Computed values

1. Ca2Pt (space group Fm-3m): r²SCAN density 5.48 g/cm³, energy above competing phases 13 meV/atom, cohesive energy 4.09 eV/atom, states at Fermi level 0.22 per eV per atom
2. Pt2CuGa (space group Cmmm): r²SCAN density 15.54 g/cm³, cohesive energy 5.00 eV/atom, states at Fermi level 0.295 per eV per atom
3. Hf3NbC4 (space group Pm-3m): r²SCAN density 11.56 g/cm³, energy above competing phases 2 meV/atom, cohesive energy 7.98 eV/atom, states at Fermi level 0.19 per eV per atom
4. Ti2NiH4 (space group I4/mmm): GGA-PBE density 5.03 g/cm³, energy above competing phases 76 meV/atom, cohesive energy 3.86 eV/atom, states at Fermi level 0.28 per eV per atom
5. ErSeI (space group Pmmn): r2SCAN+rVV10 density 6.06 g/cm³, energy above competing phases -8 meV/atom
6. RbAuS2 (space group P4/mbm): r2SCAN+rVV10 density 5.56 g/cm³, energy above competing phases -30 meV/atom, cohesive energy 3.40 eV/atom
7. NaBa4Nb3O12 (space group R3m): r²SCAN density 5.91 g/cm³, energy above competing phases -10 meV/atom, cohesive energy 6.23 eV/atom
8. ZrGeP4 (space group I4/mcm): r2SCAN+rVV10 density 4.19 g/cm³, energy above competing phases 263 meV/atom, cohesive energy 4.34 eV/atom, states at Fermi level 0.16 per eV per atom
9. La3O4Br (space group R-3m): r²SCAN density 5.91 g/cm³, energy above competing phases 22 meV/atom, cohesive energy 6.59 eV/atom
10. PbO (space group P21/c): r2SCAN+rVV10 density 9.53 g/cm³, energy above competing phases 46 meV/atom, cohesive energy 4.20 eV/atom [measured: PbO (phase not stated): cohesive energy = 662 kJ/mol (heats of formation); PbO (red, P4/nmm): density = 9350 kg/m³ (298 K)]
11. Au4Sn5 (space group R3m): GGA-PBEsol density 10.98 g/cm³, states at Fermi level 0.43 per eV per atom
12. NiBeAs (space group F-43m): r²SCAN density 6.28 g/cm³, energy above competing phases 96 meV/atom, cohesive energy 4.04 eV/atom, states at Fermi level 0.35 per eV per atom
13. LaPdSi3 (space group I4mm): r²SCAN density 5.95 g/cm³, energy above competing phases 5 meV/atom, cohesive energy 5.13 eV/atom, states at Fermi level 0.25 per eV per atom
14. Sc3PO3 (space group P63/mmc): r²SCAN density 3.63 g/cm³, energy above competing phases 151 meV/atom, cohesive energy 6.52 eV/atom
15. LiYPt2As2 (space group P63/mmc): r²SCAN density 10.08 g/cm³, energy above competing phases 43 meV/atom, cohesive energy 4.79 eV/atom, states at Fermi level 0.32 per eV per atom
16. LuAlF6 (space group P42/n): r²SCAN density 4.52 g/cm³, energy above competing phases 29 meV/atom, cohesive energy 5.75 eV/atom
17. ZrNiAl (space group P-62m): LDA density 6.46 g/cm³, states at Fermi level 0.41 per eV per atom
18. CuAuI2 (space group C2/m): r2SCAN+rVV10 density 7.03 g/cm³, energy above competing phases 82 meV/atom, cohesive energy 2.77 eV/atom
19. VCrH3 (space group P4/nmm): r²SCAN density 4.66 g/cm³, energy above competing phases 32 meV/atom, cohesive energy 3.18 eV/atom, states at Fermi level 0.10 per eV per atom
20. CsCl-type ScAl: r²SCAN density 3.12 g/cm³, cohesive energy 4.28 eV/atom, states at Fermi level 0.36 per eV per atom
21. Pd3Pb2S2 (space group R-3m): r²SCAN density 9.09 g/cm³, energy above competing phases 9 meV/atom, cohesive energy 3.89 eV/atom, states at Fermi level 0.26 per eV per atom [measured: Pd3Pb2S2 (laflammeite, monoclinic): density = 9.41 g/cm³ (natural mineral, calculated from X-ray cell)]
22. NbIrSb (space group F-43m): r²SCAN density 11.19 g/cm³, energy above competing phases 167 meV/atom, cohesive energy 5.80 eV/atom, states at Fermi level 0.61 per eV per atom
23. LiScSe2 (space group P4/mmm): r²SCAN density 4.34 g/cm³, cohesive energy 4.38 eV/atom
24. PbCl2-type SnCl2: r2SCAN+rVV10 density 4.01 g/cm³, energy above competing phases -232 meV/atom, cohesive energy 3.25 eV/atom [measured: density = 3.951 g/cm³, cohesive energy = 3.13 eV per atom (heats of formation)]